NiPd2Tl (P4/mmm) by SOGGA -> net magnetic moment μ 0.14 μB per atom
EuI2 (Pbca), (001) surface, 8.1 Å film by HSE06 hybrid DFT -> net magnetic moment μ 2.33 μB per atom
TaV2Co5 (I4/mmm), (100) surface, 5.4 Å film by BEEF-vdW -> net magnetic moment μ 0.27 μB per atom
Ba2VO4 (barium vanadium oxide) (I4/mmm), (001) surface plane, 19.9 Å film by HSE06 hybrid DFT -> net magnetic moment μ 0.14 μB per atom